DFT results

compound, space group, system, theory, remark, result
Ce2S3O, Pn-3m, -, GGA-PBEsol, -, V/N 20.4 Å³ per atom
Cd₃Zn₃S₂Se₄, P3m1, "neutral Se antisite on the S site (SeS) (next to 4 Cd), 48-atom cell, μ_i = μ_i(pure element)", GGA-PBEsol, -, defect formation enthalpy ΔH_f 0.24 eV
Ta₄Al₂CN(112̄0) surface, P3̄m1, t_film = 6.0 Å, HISS, -, vacuum work function 3.76 eV
BaCuZn₂, R3m, -, PET-OMat-S (machine-learned potential), without LO-TO splitting, highest optical phonon frequency at Γ 184 cm⁻¹